Computed values

At the r2SCAN meta-GGA level, Ti3ScSr4O12 (#229) shows an abs. cross section per particle volume (small sphere in water, 400–700 nm) of 0.18 μm²/μm³ and an abs. cross section per particle volume (small sphere in water, 700–1350 nm) of 0.82 μm²/μm³.

According to r2SCAN meta-GGA, Au9Pd3La (#12) has an abs. cross section per particle volume (small sphere in water, 400–700 nm) of 18 μm²/μm³ and an abs. cross section per particle volume (small sphere in water, 700–1350 nm) of 5.6 μm²/μm³.

At the r2SCAN meta-GGA level, Zr4C3Sb (#194) shows an abs. cross section per particle volume (small sphere in water, 400–700 nm) of 18 μm²/μm³ and an abs. cross section per particle volume (small sphere in water, 700–1350 nm) of 6.0 μm²/μm³.

At the r2SCAN meta-GGA level, InPtPdLa (#164) shows an abs. cross section per particle volume (small sphere in water, 400–700 nm) of 23 μm²/μm³ and an abs. cross section per particle volume (small sphere in water, 700–1350 nm) of 5.9 μm²/μm³.

According to r2SCAN meta-GGA, SnIn2Rh3Y3 (#38) has an abs. cross section per particle volume (small sphere in water, 400–700 nm) of 16 μm²/μm³ and an abs. cross section per particle volume (small sphere in water, 700–1350 nm) of 6.9 μm²/μm³.

At the r2SCAN meta-GGA level, InAu4Sb (#13) shows an abs. cross section per particle volume (small sphere in water, 400–700 nm) of 17 μm²/μm³ and an abs. cross section per particle volume (small sphere in water, 700–1350 nm) of 2.8 μm²/μm³.

At the r2SCAN meta-GGA level, Ga3RhYGe (#107) shows an abs. cross section per particle volume (small sphere in water, 400–700 nm) of 14 μm²/μm³ and an abs. cross section per particle volume (small sphere in water, 700–1350 nm) of 5.2 μm²/μm³.

According to r2SCAN meta-GGA, Ru2Sc2Si2C (#12) has an abs. cross section per particle volume (small sphere in water, 400–700 nm) of 13 μm²/μm³ and an abs. cross section per particle volume (small sphere in water, 700–1350 nm) of 5.5 μm²/μm³.

At the r2SCAN meta-GGA level, PdRh2Mo (#59) shows an abs. cross section per particle volume (small sphere in water, 400–700 nm) of 6.1 μm²/μm³ and an abs. cross section per particle volume (small sphere in water, 700–1350 nm) of 2.6 μm²/μm³.

According to r2SCAN meta-GGA, GaZn2Ti (#123) has an abs. cross section per particle volume (small sphere in water, 400–700 nm) of 14 μm²/μm³ and an abs. cross section per particle volume (small sphere in water, 700–1350 nm) of 6.5 μm²/μm³.

At the r2SCAN meta-GGA level, Cu4SrAs3 (#123) shows an abs. cross section per particle volume (small sphere in water, 400–700 nm) of 14 μm²/μm³ and an abs. cross section per particle volume (small sphere in water, 700–1350 nm) of 9.6 μm²/μm³.

At the r2SCAN meta-GGA level, ZnPtPd (#8) shows an abs. cross section per particle volume (small sphere in water, 400–700 nm) of 19 μm²/μm³ and an abs. cross section per particle volume (small sphere in water, 700–1350 nm) of 4.4 μm²/μm³.

According to r2SCAN meta-GGA, Zn5AuAg4 (#123) has an abs. cross section per particle volume (small sphere in water, 400–700 nm) of 22 μm²/μm³ and an abs. cross section per particle volume (small sphere in water, 700–1350 nm) of 0.63 μm²/μm³.

According to r2SCAN meta-GGA, Al4ZnRh5 (#123) has an abs. cross section per particle volume (small sphere in water, 400–700 nm) of 17 μm²/μm³ and an abs. cross section per particle volume (small sphere in water, 700–1350 nm) of 6.4 μm²/μm³.

At the r2SCAN meta-GGA level, NiMgLaSi2 (#119) shows an abs. cross section per particle volume (small sphere in water, 400–700 nm) of 14 μm²/μm³ and an abs. cross section per particle volume (small sphere in water, 700–1350 nm) of 6.3 μm²/μm³.

According to r2SCAN meta-GGA, Ir6Hf5Mg (#71) has an abs. cross section per particle volume (small sphere in water, 400–700 nm) of 14 μm²/μm³ and an abs. cross section per particle volume (small sphere in water, 700–1350 nm) of 4.5 μm²/μm³.

At the r2SCAN meta-GGA level, Pt2RhFe (#123) shows an abs. cross section per particle volume (small sphere in water, 400–700 nm) of 9.0 μm²/μm³ and an abs. cross section per particle volume (small sphere in water, 700–1350 nm) of 3.0 μm²/μm³.

According to r2SCAN meta-GGA, Ga2Mg4N (#141) has an abs. cross section per particle volume (small sphere in water, 400–700 nm) of 10 μm²/μm³ and an abs. cross section per particle volume (small sphere in water, 700–1350 nm) of 4.1 μm²/μm³.

According to r2SCAN meta-GGA, Ag2Mg9La (#141) has an abs. cross section per particle volume (small sphere in water, 400–700 nm) of 15 μm²/μm³ and an abs. cross section per particle volume (small sphere in water, 700–1350 nm) of 3.1 μm²/μm³.

At the r2SCAN meta-GGA level, tetragonal yttrium disilicide shows an abs. cross section per particle volume (small sphere in water, 400–700 nm) of 16 μm²/μm³ and an abs. cross section per particle volume (small sphere in water, 700–1350 nm) of 3.8 μm²/μm³.

At the r2SCAN meta-GGA level, Sn2PtLa8 (#12) shows an abs. cross section per particle volume (small sphere in water, 400–700 nm) of 18 μm²/μm³ and an abs. cross section per particle volume (small sphere in water, 700–1350 nm) of 4.9 μm²/μm³.

According to r2SCAN meta-GGA, Al4Ga3Mo2 (#12) has an abs. cross section per particle volume (small sphere in water, 400–700 nm) of 6.8 μm²/μm³ and an abs. cross section per particle volume (small sphere in water, 700–1350 nm) of 3.4 μm²/μm³.

According to r2SCAN meta-GGA, RhPd2Se4 (#2) has an abs. cross section per particle volume (small sphere in water, 400–700 nm) of 17 μm²/μm³ and an abs. cross section per particle volume (small sphere in water, 700–1350 nm) of 5.3 μm²/μm³.

According to r2SCAN meta-GGA, La2Pd2Sn (Immm) has an abs. cross section per particle volume (small sphere in water, 400–700 nm) of 17 μm²/μm³ and an abs. cross section per particle volume (small sphere in water, 700–1350 nm) of 5.0 μm²/μm³.

At the r2SCAN meta-GGA level, LaScPd (P4/nmm) shows an abs. cross section per particle volume (small sphere in water, 400–700 nm) of 21 μm²/μm³ and an abs. cross section per particle volume (small sphere in water, 700–1350 nm) of 5.6 μm²/μm³.

At the r2SCAN meta-GGA level, Sc2AuZn (Fm-3m) shows an abs. cross section per particle volume (small sphere in water, 400–700 nm) of 19 μm²/μm³ and an abs. cross section per particle volume (small sphere in water, 700–1350 nm) of 12 μm²/μm³.

According to r2SCAN meta-GGA, Ag5SrGe2 (#71) has an abs. cross section per particle volume (small sphere in water, 400–700 nm) of 24 μm²/μm³ and an abs. cross section per particle volume (small sphere in water, 700–1350 nm) of 6.4 μm²/μm³.

According to r2SCAN meta-GGA, Ir2WNb (#47) has an abs. cross section per particle volume (small sphere in water, 400–700 nm) of 8.5 μm²/μm³ and an abs. cross section per particle volume (small sphere in water, 700–1350 nm) of 5.8 μm²/μm³.

At the r2SCAN meta-GGA level, Cd3PdY3Ge2 (#189) shows an abs. cross section per particle volume (small sphere in water, 400–700 nm) of 12 μm²/μm³ and an abs. cross section per particle volume (small sphere in water, 700–1350 nm) of 5.5 μm²/μm³.

At the r2SCAN meta-GGA level, NiCoP (#62) shows an abs. cross section per particle volume (small sphere in water, 400–700 nm) of 15 μm²/μm³ and an abs. cross section per particle volume (small sphere in water, 700–1350 nm) of 4.1 μm²/μm³.

According to r2SCAN meta-GGA, Zn2NiMg2 (#15) has an abs. cross section per particle volume (small sphere in water, 400–700 nm) of 12 μm²/μm³ and an abs. cross section per particle volume (small sphere in water, 700–1350 nm) of 3.7 μm²/μm³.

According to r2SCAN+rVV10, ordered Sr0.5Ca0.5As (#189) has an abs. cross section per particle volume (small sphere in water, 400–700 nm) of 5.6 μm²/μm³ and an abs. cross section per particle volume (small sphere in water, 700–1350 nm) of 0.22 μm²/μm³.